First-principles data

- SiH2Cl adsorbed on Si-terminated C54-TiSi2(111) precovered with 10.3 Cl per nm², 1.36 nm² cell: rev-vdW-DF2 (remark: the surface itself rearranges; an adsorbed state may be short-lived; the layer has a lower arrangement that the search missed; may include a further rebuilding of the surface) shortest bond from adsorbate Si to surface Si 2.40 Å, maximum Si-H bond length within the adsorbate 1.49 Å, d_Si–Cl of the adsorbed species 2.08 Å